At the r²SCAN level, SrHgAs2O7 (No. 2) shows a static permittivity of 11.